First-principles data

crystal	symmetry	functional	depth of the other spin channel's band edge below the valence band maximum [eV]	absolute difference between majority- and minority-spin CBM energies [eV]
dieuropium trioxide	C2/m, #12	r²SCAN	1.06	3.57
KEuCr2O8	C2/m	r²SCAN	0.38	2.06